{"formula": "HfNb2Si2", "sg": "P4/mbm", "case": "(100) surface, 6.8 Å film", "xc": "HISS+SOC", "WF [eV]": 4.03}
{"formula": "SrMgAg", "sg": "P4/nmm", "case": "(100) surface, 4.5 Å film", "xc": "DFT-PBEsol", "WF [eV]": 2.59}
{"formula": "AuY", "case": "(100) film, thickness ~11 Å, Ag replacing the outermost Au atoms", "xc": "DFT-r2SCAN", "WF [eV]": 3.31}
{"formula": "Cu₂Pd₃V(101) surface", "sg": "P4/mmm", "case": "13.2 Å slab", "xc": "DFT-PBEsol", "WF [eV]": 4.64}
{"formula": "CrIr2Pd", "sg": "R-3m", "case": "(11-20) surface, 13.4 Å film", "xc": "rMS-RPBEl", "WF [eV]": 4.53}
{"formula": "Pt₂Si₂Zn(110) surface", "sg": "C2/m", "case": "8.2 Å slab", "xc": "DFT-r2SCAN", "WF [eV]": 4.88}
{"formula": "LaNiP₂Rh(100) surface", "sg": "P4/nmm", "case": "6.1 Å slab", "xc": "DFT-HSE06", "remark": "doubtful", "WF [eV]": 3.74}
{"formula": "Ni₂PtZr₂(100) surface", "sg": "P4/mbm", "case": "6.9 Å slab", "xc": "DFT-r2SCAN", "WF [eV]": 3.55}
{"formula": "TiSe2", "case": "S substituting for Se in a sheet, 1 in 24", "xc": "DFT-r2SCAN", "WF [eV]": 5.42}
{"formula": "NbRu₂Zr(110) surface", "sg": "Fm-3m", "case": "9.0 Å slab", "xc": "DFT-r2SCAN", "WF [eV]": 4.29}
{"formula": "AsBa₂GaPt₆(11-20) surface", "sg": "R-3m", "case": "13.4 Å slab", "xc": "DFT-PBEsol", "WF [eV]": 4.38}
{"formula": "Co₄IrRu₂(11-20) surface", "sg": "R3m", "case": "5.2 Å slab", "xc": "DFT-PBEsol", "WF [eV]": 4.65}
{"formula": "GeTe2", "sg": "I-42d", "case": "(110) surface, 6.2 Å film", "xc": "SCAN", "WF [eV]": 4.69}
{"formula": "CuP₄", "case": "(010) film, thickness ~7 Å, As replacing the outermost P atoms", "xc": "DFT (LDA)", "WF [eV]": 4.77}
{"formula": "BiIn(100) surface", "sg": "I4/m", "case": "12.0 Å slab", "xc": "DFT-PBEsol", "WF [eV]": 3.97}
{"formula": "AsBa₂GePd₆(11-20) surface", "sg": "R-3m", "case": "13.3 Å slab", "xc": "DFT-r2SCAN", "WF [eV]": 3.77}